Calculated properties

Calculations on Ti2CN in #166 with DFT-PBEsol yield a lattice parameter a of 3.002 angstrom, a c of 14.74 angstrom, a volumetric mass density of 5.272 g/cm^3, a mean NN distance of 2.123 angstrom and a shortest nearest-neighbor distance of 2.121 angstrom.